{"compound": "C₁₄H₁₀CuO₄", "space_group": "No. 14", "method": "r²SCAN+rVV10 shifted to the HSE06 gap", "absorption threshold for vertical transitions at α = 1 μm⁻¹ [eV]": 3.66, "calculated onset energy in excess of the band gap Eg [eV]": 0.65, "absorption threshold for vertical transitions at α = 10 μm⁻¹ [eV]": 3.71, "direct optical absorption coefficient α at λ = 589 nm [per μm]": 0.00, "limiting efficiency of a 0.5-micrometre-thick solar cell based on the direct absorption spectrum [%]": 1.0}
{"compound": "NaPbF3", "space_group": "R3c", "method": "r²SCAN shifted to the HSE06 gap", "absorption threshold for vertical transitions at α = 1 μm⁻¹ [eV]": 6.02, "calculated onset energy in excess of the band gap Eg [eV]": 0.28, "absorption threshold for vertical transitions at α = 10 μm⁻¹ [eV]": 6.09, "direct optical absorption coefficient α at λ = 589 nm [per μm]": 0.00, "limiting efficiency of a 0.5-micrometre-thick solar cell based on the direct absorption spectrum [%]": 0.0}
{"compound": "BaTi₂O₅ (barium titanium oxide)", "space_group": "No. 12", "method": "r²SCAN shifted to the HSE06 gap", "absorption threshold for vertical transitions at α = 1 μm⁻¹ [eV]": 3.97, "calculated onset energy in excess of the band gap Eg [eV]": 0.59, "absorption threshold for vertical transitions at α = 10 μm⁻¹ [eV]": 4.48, "direct optical absorption coefficient α at λ = 589 nm [per μm]": 0.00, "limiting efficiency of a 0.5-micrometre-thick solar cell based on the direct absorption spectrum [%]": 0.0}
{"compound": "Sr₂FeAl₃O₈ (strontium iron aluminum oxide)", "space_group": "No. 4", "method": "r²SCAN+U shifted to the HSE06 gap", "absorption threshold for vertical transitions at α = 1 μm⁻¹ [eV]": 5.10, "calculated onset energy in excess of the band gap Eg [eV]": 0.31, "absorption threshold for vertical transitions at α = 10 μm⁻¹ [eV]": 5.31, "direct optical absorption coefficient α at λ = 589 nm [per μm]": 0.00, "limiting efficiency of a 0.5-micrometre-thick solar cell based on the direct absorption spectrum [%]": 0.0}
{"compound": "C11H11ClN2O3", "space_group": "P-1", "method": "r²SCAN+rVV10 shifted to the HSE06 gap", "absorption threshold for vertical transitions at α = 1 μm⁻¹ [eV]": 3.85, "calculated onset energy in excess of the band gap Eg [eV]": 0.04, "absorption threshold for vertical transitions at α = 10 μm⁻¹ [eV]": 3.91, "direct optical absorption coefficient α at λ = 589 nm [per μm]": 0.00, "limiting efficiency of a 0.5-micrometre-thick solar cell based on the direct absorption spectrum [%]": 0.2}
{"compound": "ordered Cs₀.₆₂₅Rb₀.₃₇₅F", "space_group": "No. 166", "method": "r²SCAN shifted to the HSE06 gap", "absorption threshold for vertical transitions at α = 1 μm⁻¹ [eV]": 7.65, "calculated onset energy in excess of the band gap Eg [eV]": 0.38, "absorption threshold for vertical transitions at α = 10 μm⁻¹ [eV]": 8.41, "direct optical absorption coefficient α at λ = 589 nm [per μm]": 0.00, "limiting efficiency of a 0.5-micrometre-thick solar cell based on the direct absorption spectrum [%]": 0.0}
{"compound": "double perovskite MgPb₂TeO₆", "space_group": "No. 148", "method": "r²SCAN shifted to the HSE06 gap + SOC", "absorption threshold for vertical transitions at α = 1 μm⁻¹ [eV]": 4.09, "calculated onset energy in excess of the band gap Eg [eV]": 0.08, "absorption threshold for vertical transitions at α = 10 μm⁻¹ [eV]": 4.37, "direct optical absorption coefficient α at λ = 589 nm [per μm]": 0.00, "limiting efficiency of a 0.5-micrometre-thick solar cell based on the direct absorption spectrum [%]": 0.0}
{"compound": "C12H8CdN2O3S2", "space_group": "P-1", "method": "r²SCAN+rVV10 shifted to the HSE06 gap", "absorption threshold for vertical transitions at α = 1 μm⁻¹ [eV]": 3.51, "calculated onset energy in excess of the band gap Eg [eV]": 0.17, "absorption threshold for vertical transitions at α = 10 μm⁻¹ [eV]": 3.72, "direct optical absorption coefficient α at λ = 589 nm [per μm]": 0.00, "limiting efficiency of a 0.5-micrometre-thick solar cell based on the direct absorption spectrum [%]": 1.1}
{"compound": "Na2YWO4(PO4)", "space_group": "Ibca", "method": "r²SCAN shifted to the HSE06 gap", "absorption threshold for vertical transitions at α = 1 μm⁻¹ [eV]": 6.51, "calculated onset energy in excess of the band gap Eg [eV]": 0.05, "absorption threshold for vertical transitions at α = 10 μm⁻¹ [eV]": 6.75, "direct optical absorption coefficient α at λ = 589 nm [per μm]": 0.00, "limiting efficiency of a 0.5-micrometre-thick solar cell based on the direct absorption spectrum [%]": 0.0}
{"compound": "triplite-type Cd₂PO₄F", "method": "r²SCAN shifted to the HSE06 gap", "absorption threshold for vertical transitions at α = 1 μm⁻¹ [eV]": 5.72, "calculated onset energy in excess of the band gap Eg [eV]": 1.40, "absorption threshold for vertical transitions at α = 10 μm⁻¹ [eV]": 6.44, "direct optical absorption coefficient α at λ = 589 nm [per μm]": 0.00, "limiting efficiency of a 0.5-micrometre-thick solar cell based on the direct absorption spectrum [%]": 0.0}
{"compound": "SnF3", "space_group": "P42/mcm", "method": "r²SCAN shifted to the HSE06 gap", "absorption threshold for vertical transitions at α = 1 μm⁻¹ [eV]": 4.74, "calculated onset energy in excess of the band gap Eg [eV]": 0.60, "absorption threshold for vertical transitions at α = 10 μm⁻¹ [eV]": 4.82, "direct optical absorption coefficient α at λ = 589 nm [per μm]": 0.00, "limiting efficiency of a 0.5-micrometre-thick solar cell based on the direct absorption spectrum [%]": 0.0}
{"compound": "Fe₄OF₆", "space_group": "No. 137", "method": "r²SCAN+U shifted to the HSE06 gap", "absorption threshold for vertical transitions at α = 1 μm⁻¹ [eV]": 3.82, "calculated onset energy in excess of the band gap Eg [eV]": 0.71, "absorption threshold for vertical transitions at α = 10 μm⁻¹ [eV]": 5.21, "direct optical absorption coefficient α at λ = 589 nm [per μm]": 0.00, "limiting efficiency of a 0.5-micrometre-thick solar cell based on the direct absorption spectrum [%]": 0.4}
{"compound": "CsGeON", "space_group": "No. 29", "method": "r²SCAN shifted to the HSE06 gap", "absorption threshold for vertical transitions at α = 1 μm⁻¹ [eV]": 4.58, "calculated onset energy in excess of the band gap Eg [eV]": 0.39, "absorption threshold for vertical transitions at α = 10 μm⁻¹ [eV]": 5.26, "direct optical absorption coefficient α at λ = 589 nm [per μm]": 0.00, "limiting efficiency of a 0.5-micrometre-thick solar cell based on the direct absorption spectrum [%]": 0.0}
{"compound": "Li2MgW2O8", "space_group": "P-1", "method": "r²SCAN shifted to the HSE06 gap", "absorption threshold for vertical transitions at α = 1 μm⁻¹ [eV]": 5.29, "calculated onset energy in excess of the band gap Eg [eV]": 0.13, "absorption threshold for vertical transitions at α = 10 μm⁻¹ [eV]": 5.34, "direct optical absorption coefficient α at λ = 589 nm [per μm]": 0.00, "limiting efficiency of a 0.5-micrometre-thick solar cell based on the direct absorption spectrum [%]": 0.0}
{"compound": "C₁₈H₃₈N₄O₈", "space_group": "No. 2", "method": "r²SCAN+rVV10 shifted to the HSE06 gap", "absorption threshold for vertical transitions at α = 1 μm⁻¹ [eV]": 6.82, "calculated onset energy in excess of the band gap Eg [eV]": 0.13, "absorption threshold for vertical transitions at α = 10 μm⁻¹ [eV]": 7.44, "direct optical absorption coefficient α at λ = 589 nm [per μm]": 0.00, "limiting efficiency of a 0.5-micrometre-thick solar cell based on the direct absorption spectrum [%]": 0.0}
{"compound": "AlSnO₄B", "space_group": "No. 62", "method": "r²SCAN shifted to the HSE06 gap", "absorption threshold for vertical transitions at α = 1 μm⁻¹ [eV]": 4.01, "calculated onset energy in excess of the band gap Eg [eV]": 0.35, "absorption threshold for vertical transitions at α = 10 μm⁻¹ [eV]": 4.12, "direct optical absorption coefficient α at λ = 589 nm [per μm]": 0.00, "limiting efficiency of a 0.5-micrometre-thick solar cell based on the direct absorption spectrum [%]": 0.1}
{"compound": "MnTeO₃", "space_group": "No. 62", "method": "r²SCAN+U shifted to the HSE06 gap", "absorption threshold for vertical transitions at α = 1 μm⁻¹ [eV]": 4.14, "calculated onset energy in excess of the band gap Eg [eV]": 0.15, "absorption threshold for vertical transitions at α = 10 μm⁻¹ [eV]": 4.40, "direct optical absorption coefficient α at λ = 589 nm [per μm]": 0.00, "limiting efficiency of a 0.5-micrometre-thick solar cell based on the direct absorption spectrum [%]": 0.0}
{"compound": "Pb₆Te₄O₁₂Br₄", "space_group": "No. 12", "method": "r²SCAN shifted to the HSE06 gap", "absorption threshold for vertical transitions at α = 1 μm⁻¹ [eV]": 3.67, "calculated onset energy in excess of the band gap Eg [eV]": 0.07, "absorption threshold for vertical transitions at α = 10 μm⁻¹ [eV]": 4.33, "direct optical absorption coefficient α at λ = 589 nm [per μm]": 0.00, "limiting efficiency of a 0.5-micrometre-thick solar cell based on the direct absorption spectrum [%]": 0.6}
{"compound": "LiCu₂F₅ (lithium copper fluoride)", "space_group": "No. 63", "method": "r²SCAN shifted to the HSE06 gap", "absorption threshold for vertical transitions at α = 1 μm⁻¹ [eV]": 4.76, "calculated onset energy in excess of the band gap Eg [eV]": 0.06, "absorption threshold for vertical transitions at α = 10 μm⁻¹ [eV]": 5.37, "direct optical absorption coefficient α at λ = 589 nm [per μm]": 0.00, "limiting efficiency of a 0.5-micrometre-thick solar cell based on the direct absorption spectrum [%]": 0.0}
{"compound": "KHoC₂O₆", "space_group": "No. 15", "method": "r²SCAN shifted to the HSE06 gap", "remark": "4f levels left out", "absorption threshold for vertical transitions at α = 1 μm⁻¹ [eV]": 7.08, "calculated onset energy in excess of the band gap Eg [eV]": 0.81, "absorption threshold for vertical transitions at α = 10 μm⁻¹ [eV]": 7.72, "direct optical absorption coefficient α at λ = 589 nm [per μm]": 0.00, "limiting efficiency of a 0.5-micrometre-thick solar cell based on the direct absorption spectrum [%]": 0.0}
{"compound": "C₁₈H₁₂Lu₂O₁₄", "space_group": "No. 2", "method": "r²SCAN+rVV10 shifted to the HSE06 gap", "absorption threshold for vertical transitions at α = 1 μm⁻¹ [eV]": 4.37, "calculated onset energy in excess of the band gap Eg [eV]": 0.05, "absorption threshold for vertical transitions at α = 10 μm⁻¹ [eV]": 4.74, "direct optical absorption coefficient α at λ = 589 nm [per μm]": 0.00, "limiting efficiency of a 0.5-micrometre-thick solar cell based on the direct absorption spectrum [%]": 0.0}
{"compound": "LiTlFeBr4", "space_group": "I-4", "method": "r²SCAN+U+rVV10 shifted to the HSE06 gap", "absorption threshold for vertical transitions at α = 1 μm⁻¹ [eV]": 3.81, "calculated onset energy in excess of the band gap Eg [eV]": 0.23, "absorption threshold for vertical transitions at α = 10 μm⁻¹ [eV]": 4.78, "direct optical absorption coefficient α at λ = 589 nm [per μm]": 0.00, "limiting efficiency of a 0.5-micrometre-thick solar cell based on the direct absorption spectrum [%]": 0.3}
{"compound": "CoLi₂GeS₄", "space_group": "No. 7", "method": "r²SCAN shifted to the HSE06 gap", "absorption threshold for vertical transitions at α = 1 μm⁻¹ [eV]": 3.20, "calculated onset energy in excess of the band gap Eg [eV]": 0.13, "absorption threshold for vertical transitions at α = 10 μm⁻¹ [eV]": 3.52, "direct optical absorption coefficient α at λ = 589 nm [per μm]": 0.00, "limiting efficiency of a 0.5-micrometre-thick solar cell based on the direct absorption spectrum [%]": 2.5}
{"compound": "RbPmMgBr₆ (rubidium promethium magnesium bromide)", "space_group": "No. 163", "method": "r²SCAN+rVV10 shifted to the HSE06 gap", "remark": "4f levels left out", "absorption threshold for vertical transitions at α = 1 μm⁻¹ [eV]": 5.46, "calculated onset energy in excess of the band gap Eg [eV]": 0.08, "absorption threshold for vertical transitions at α = 10 μm⁻¹ [eV]": 5.59, "direct optical absorption coefficient α at λ = 589 nm [per μm]": 0.00, "limiting efficiency of a 0.5-micrometre-thick solar cell based on the direct absorption spectrum [%]": 0.0}